Calculated properties

At the r2SCAN+rVV10 level, the etch step (*Ge)2(*GeH)Ge(OH) + HF(g) + H2O(g) → (*Ge)2GeF(OH) + *GeH2 + H2O(g) (HF breaking the Ge-Ge dimer bond, with H2O as the proton's relay) on germanium (100)-(2×1) surface whose dimers each carry one OH and one H, with OH always on the same side of the row (reacting Ge with initial Ge–O 1.80 Å and Ge–Ge 2.44, 2.45, 2.51 Å, 2.51 Å bond cleaved, 1.28 nm² supercell) shows a length of the new Ge-F bond in the product of 1.77 Å and a length of the new Ge-H bond in the product of 1.52 Å.
At the r2SCAN+rVV10 level, the etch step (*Ge)(*Si)(*SiF)GeF + F2(g) → (*Ge)(*Si)GeF2 + *SiF2 (F2 breaking the Ge-Si dimer bond) on (2×1)-reconstructed Si0.5Ge0.5(100) surface with each dimer atom terminated by one fluorine atom (Ge bound before reaction to one F (1.75 Å), two Si (2.40 and 2.47 Å) and another Ge (2.44 Å), of which the 2.47 Å bond breaks, 1.22 nm² in-plane cell) (remark: one random arrangement of the alloy) shows a length of the new Ge-F bond in the product of 1.72 Å and a length of the new Si-F bond in the product of 1.59 Å.